Simulation summary

* (010)-oriented SrCuMnTe$_{3}$ surface in P2$_{1}$/m, 8.3 Å thick film: DFT-HSE06 (remark: doubtful: it includes the strain energy of another functional's geometry) surface energy σ 0.33 J/m2
* Be2ZnTe3 in Cc, (010) surface, 18.3 Å film: DFT-PBEsol E$_{vac}$ − E$_{CBM}$ 3.50 eV